Au₄Si (space group C222₁), point defect Sn_{Si}, 1/6 substitution by DFT (r2SCAN) → density of states within about 0.4 eV of the Fermi level 0.160 states/eV per atom
(110)-oriented Cd₂SPo surface (space group I4̄2d), slab thickness = 8.9 Å by MS0 → computed smallest direct gap 1.321 eV
Sr2FeO3 (space group Immm) by DFT (PBEsol) → density of states within about 0.4 eV of the Fermi level 0.458 states/eV per atom, spin polarisation near the Fermi level -77.44 %, largest spin moment on one atom 2.584 μB; vs experiment: Sr2FeO3 (phase not stated): ordered moment 3.1 μB (for Fe)
Rb₄O₈I₃Cl (space group Imm2) by MACE-MPA-0 (machine-learned potential) → formation energy -1.0 eV/atom
TiAg2F8 (space group P-3m1) by mBEEF → density of states within about 0.4 eV of the Fermi level 0.132 states/eV per atom
zinc-blende InN, point defect Cr_{In}, 1/16 substitution by MACE-MPA-0 (machine-learned potential) → substitution energy 0.2 eV
LaIrSbO₆ (space group P312), point defect Fᵢ⁰, 27-atom host supercell, chemical potentials taken from the elemental phases by r2SCAN+D3(BJ) → formation energy -1.7 eV
(101)-oriented InTe surface (space group I4/mcm), slab thickness = 8.1 Å by WC → electron affinity 4.1 eV
Ta2NbW3 (space group C2/m), Hf substituting for Ta (site 2 of 3), 1 in 12 by DFT (r2SCAN) → substitution energy 0.8 eV
defect chalcopyrite ZnGa₂Se₄ by DFT (PBEsol) → computed widest gap near the Fermi level 1.453 eV, computed gap between filled and empty levels 1.453 eV; vs experiment: band gap 2.2 eV (defect chalcopyrite, 298 K, approximate)
(010)-oriented WHg₂TlF₆ surface (space group Immm), slab thickness = 7.8 Å by HISS → density of states within about 0.2 eV of the Fermi level 0.559 states/eV per atom
Al₂Ga₂NPAs₂ (space group C2) by DFT (r2SCAN) → shear modulus (Hill average) 58.59 GPa, Young's modulus (Hill average) 146.5 GPa, energy of mixing from Ga4NPAs2 and Al4NPAs2 in the I-42m structure -2.211 meV/atom, Poisson's ratio (Hill average) 0.250, Vickers hardness (empirical estimate) 8.847 GPa, longitudinal speed of sound in a polycrystal 6.369 km/s
(100)-oriented BaSrSi surface (space group Pnma), slab thickness = 8.4 Å by BLYP → surface energy 0.4 J/m2
(001)-oriented LaCoO₃ surface (space group Pnma), slab thickness = 8.1 Å by hybrid DFT (HSE06) → largest spin moment on one atom 1.888 μB
Li₂PdBr₆ (space group P3̄1m), point defect V_{Li}⁰, 27-atom simulation cell by r2SCAN+D3(BJ) → mean outward shift of the defect site's first shell of neighbours -0.005 Å, largest shift of a host atom 0.025 Å
SnGeSiO₆ (space group P312), point defect V_{O}⁰, 27-atom simulation cell by LAK → computed widest gap near the Fermi level 2.236 eV, computed gap between filled and empty levels 2.236 eV
NbW₃S₇Se (space group P3m1) by rev-vdW-DF2 → lattice constant a 3.219 Å, lattice constant c 24.84 Å
Hg₅S₃Se₂ (space group C2) by HISS+SOC → computed smallest direct gap 0.471 eV
PtCu₅ (space group Cm), point defect V_{Cu}⁰ (site 4 of 5), supercell of 36 atoms, under copper-rich conditions by DFT (PBEsol) → formation energy 1.4 eV
Zr₂WTiTe₈ (space group C2/m), atomically thin sheet, 1 ML by optB86b-vdW → density of states within about 0.2 eV of the Fermi level 0.674 states/eV per atom
LaCrAs2 (space group R-3m), (11-20) surface, 8.0 Å film by r2SCAN+rVV10 → density of states within about 0.2 eV of the Fermi level 0.305 states/eV per atom, spin polarisation near the Fermi level 57.41 %, largest spin moment on one atom 3.374 μB
LiAlP₂S₆ (space group C2/c), atomically thin sheet, 1 ML by rev-vdW-DF2 → ionization energy 6.7 eV
Rh3CuZn2, (010) film, about 13 Å thick ({110} on the underlying cubic axes), with Ag for the outermost Cu by DFT (r2SCAN) → density of states within about 0.2 eV of the Fermi level 1.109 states/eV per atom
Mg₃MnO₄ (space group Cmmm), point defect Al_{Mn}, 1/8 substitution by r2SCAN+rVV10 (remark: doubtful: the moment doesn't fit the electron count, so bands are partly filled on this k-mesh) → net spin moment of the cell 5.349 μB, largest spin moment on one atom 4.323 μB